{"formula": "rhombohedral Zn17Ga2", "sg": "R-3m", "xc": "r2SCAN", "interband contribution to ε2 at 3 eV": 8.5, "interband contribution to ε2 at 5 eV": 1.8}
{"formula": "tetragonal Sc2Ir5GaSi2", "sg": "P4/mbm", "xc": "r2SCAN", "interband contribution to ε2 at 3 eV": 15, "interband contribution to ε2 at 5 eV": 12}